Simulation summary

r2SCAN run on ZnTiF₆ [Fm3̄m, No. 225] (remark: has imaginary modes) finished: electronic permittivity = 2.37, refractive index = 1.54, birefringence = 0.000, reflectance below the gap = 0.045, electronic polarisability = 8.71 Å³ per formula unit, highest polar longitudinal frequency = 722 cm-1
r2SCAN run on CaZr2TeO8 [Cmmm] (remark: without LO-TO splitting) finished: highest zone-center phonon frequency = 793 cm⁻¹